Simulation summary

According to rev-vdW-DF2, I adatom on Ir(111) at an hfac precoverage of 1.9×10¹⁴ cm⁻² (1.61 nm² cell, hfac: hexafluoroacetylacetonate) has a shortest adsorbate-to-substrate I–Ir bond distance of 2.70 Å.